Computed values

With HSE06, we obtain for HgZnO2 (R-3m) a theoretical electronic band gap of 2.38 eV. Calculations on Cu2TiSe3 (C2/m) with HSEsol yield a volume of 18.8 Å³ per atom. Calculations on Pa2Os (I4/mcm) with r2SCAN+rVV10 yield a middle principal plasma frequency normalised by the highest of 0.90, an integrated solar absorptance A_sol of an optically flat surface of 31 %, a −ε_1/ε_2 at 800 nm of 0.55, a reflectivity at 800 nm of 72 % and an absolute reflectance anisotropy between polarizations at 800 nm of 8 points. With HSE06, we obtain for half-Heusler LiMgAs a theoretical electronic band gap of 1.94 eV. With r2SCAN+rVV10, we obtain for KCuTe (P63/mmc) a bulk modulus K of 35 GPa. With the bands' velocities (r2SCAN, with PBEsol's spin-orbit correction), we obtain for ScZrNi2Sn2 (R3m) a r²SCAN intraband plasma frequency with spin-orbit coupling correction, if any of 2.54 eV. Calculations on Bi2FeS4 (Pnma) with derived from displacements and Berry phases for the dielectric response (r2SCAN) yield a lowest polar phonon frequency of 39 1/cm. With HSE06, we obtain for Ba3SiO5 (tribarium silicate) (I4/mcm) an ε_∞ of 3.38. Calculations on BaSrCoN2 (C2/m) with r2SCAN yield a crystal density of 5.25 g/cc, a formation energy with respect to competing phases of 48 meV/atom and an E_coh of 4.22 eV per atom. With r2SCAN, we obtain for CuMgInTe3 (Cm) a crystal density of 5.14 g/cc, a formation energy with respect to competing phases of 25 meV/atom and an E_coh of 3.04 eV per atom. In experiments on HfO2 (monoclinic, P21/c), the thermal conductivity is 1.14 W/(m K). With HSE06, we obtain for tetragonal hafnium oxide (temperature: 300) a κ_ph at room temperature along the most thermally conductive direction, from the BTE at the HSE06 level of 4.32 W/m·K, a κ_L,avg (300 K, isotopically pure, BTE, HSE06) of 4.14 W/m·K, a relative contribution of four-phonon processes to the scattering of heat-carrying modes at room temperature, from the Boltzmann transport equation with HSE06 of 15.6 %, a Λ at κ_cum/κ_L = 0.5 (HSE06 phonon BTE, 300 K) of 1.6 nm, a κ_L along a at room temperature (HSE06, BTE) of 4.32 W/m·K and a lattice contribution to the thermal conductivity along b at room temperature (Boltzmann transport, HSE06 hybrid functional) of 4.32 W/m·K. With perturbation theory (r2SCAN), we obtain for Cs2RbAg3P2 (R-3m) an AMSET input high-frequency relative permittivity of 6.2. Calculations on ZrRhCu (P4/nmm) with r2SCAN yield a formation energy of -0.46 eV per atom. With r2SCAN, we obtain for ZrZnAl2 (P4/mmm) a total magnetic moment per atom of 0.00 μ_B/atom. With r2SCAN, with independent particles, we obtain for B2 TiCo an extinction coefficient k of the film at 365 nm of 3.61 and a 365 nm refractive index (RI) of the film of 3.34. Measurements on BeO (P63mc) find a shear modulus of 165 GPa (polycrystal, 293 K) and a Young's modulus of 380 GPa (hexagonal). With r2SCAN, we obtain for wurtzite BeO (P63mc) a modulus of rigidity of 167 GPa and a Young's modulus of elasticity of 402 GPa. With r2SCAN+rVV10, we obtain for Sc4AsTe3 (Cmmm) a volume of 24.1 Å³ per atom. With r2SCAN, we obtain for a MnCoGe(10-12) slab (P63mc) a γ_surf of 1.29 J/m2. With r2SCAN, we obtain for Mg2SnGeN4 (I-42m) a bulk modulus K of 152 GPa. Calculations on YAlTeO6 (P-31c) with Boltzmann equation in r2SCAN yield a wave-like tunneling fraction of the lattice thermal conductivity at room temperature from the Boltzmann transport equation with r2SCAN of 2.76 %, a lattice thermal conductivity anisotropy ratio κ_max/κ_min at room temperature (BTE, r2SCAN) of 1.28, a lattice thermal conductivity along the least conductive direction at room temperature (BTE, r2SCAN) of 9.87 W/m·K, a mode-averaged phonon linewidth normalized by frequency at room temperature with the r2SCAN meta-GGA of 0.9 % and an average κ_L (r2SCAN, 300 K) of 11.68 W/m·K. With r2SCAN, for the best-conducting or the mean polarisation, we obtain for Mn4GaAl5 (C2/m) (remark: above a zero of ε1 at 2.15 eV that is too damped to count) a lowest plasmon resonance energy (max-conductivity or avg. polarization) of 16.96 eV. With r2SCAN, we obtain for Sc4PdZn3 (P4/mmm) a total magnetic moment per atom of 0.00 μ_B/atom. With r2SCAN, harmonic, we obtain for Fe3InGe2 (P6/mmm) a r2SCAN-calculated lowest optical vibrational frequency at Γ (minus sign for imaginary modes) of 67 1/cm, a max. phonon frequency at q = 0 (r2SCAN, without NAC) of 303 1/cm, a r2SCAN frequency of the softest cell-doubling mode (imaginary shown as negative) of 55 1/cm, a largest imaginary phonon frequency (r2SCAN, given as negative, 0 if none) of 0 1/cm, a r²SCAN maximum phonon frequency ω_max of 303 1/cm and an average phonon frequency (r2SCAN) of 183 1/cm. Calculations on Sc4S3 (Cmmm) with r2SCAN, for the best-conducting or the mean polarisation (remark: above a zero of ε1 at 3.26 eV that is too damped to count) yield a lowest plasmon resonance energy (max-conductivity or avg. polarization) of 13.07 eV. With r2SCAN, we obtain for CuGaSeS (I212121) a theoretical E_P at the smallest direct gap of 1.81 eV. Calculations on In2AlSb3 (I-4m2) (temperature: 300, mass of: In, mass: 69.7) with Boltzmann equation in r2SCAN+rVV10, with In's mass set to 69.7 yield a coherence fraction κ_C/(κ_P + κ_C) at room temperature from r2SCAN BTE calculations with one element's mass modified of 0.47 %, a Γ_4ph/Γ_total of heat-carrying phonons at room temperature (r2SCAN, BTE, mass of one element changed) of 29.8 %, a mean free path Λ_50 at which the normalized cumulative κ_lat reaches 0.5 (r²SCAN BTE, one element's mass modified, T = 300 K) of 417.2 nm, a r2SCAN phonon thermal conductivity in the a direction at room temperature from Boltzmann transport theory with one element's mass artificially altered of 19.98 W/m·K, a r2SCAN lattice thermal conductivity κ_lat in the b direction at room temperature from the Boltzmann transport equation with one element's mass altered of 19.98 W/m·K and a κ_L along c at room temperature (r2SCAN BTE, mass of one atomic species changed) of 12.24 W/m·K. With strained cells' levels (r2SCAN, without spin-orbit coupling), we obtain for Bi2AsS2 (C2/m) a deformation potential Ξ of the conduction band of 3.6 eV. Calculations on OsP4 (C2221) with r2SCAN yield a bulk modulus K of 172 GPa. With HSE06, we obtain for Ba2Ta2O7 (Cmcm) a theoretical minimum vertical gap between the valence and conduction bands of 4.42 eV. Calculations on CaAu2In (P63/mmc) with r2SCAN yield a √⟨v_F²⟩ of 8.49 10⁵ m/s, a plasma frequency for light polarized along a of 6.13 eV, a plasma frequency along the b axis of 6.13 eV and a c-axis plasma frequency of 4.46 eV. Experiment gives HgGa2S4 (I-4) a smallest direct gap of 2.84 eV. Calculations on defect chalcopyrite HgGa2S4 (I-4) with HSE06 yield a theoretical minimum vertical gap between the valence and conduction bands of 2.66 eV. Measurements on TaON (P21/c) find a band gap of 2.5 eV (approximate value). With G0W0 with spin-orbit coupling, we obtain for beta-tantalum oxynitride a theoretical electronic band gap of 3.06 eV.